According to r²SCAN with HSE06 band edges, a magnesium vacancy (V_Mg) in tetragonal ZnCdMg6O8 (#123) (Wyckoff 1a (0, 0, 0), at the chemical potential limit that most favors the defect) has an E_f(q = 0, EF = E_VBM) of 2.02 eV, an E_f(q = -1, EF = E_VBM) of 2.06 eV and an E_f(q = -2, EF = E_VBM) of 2.23 eV.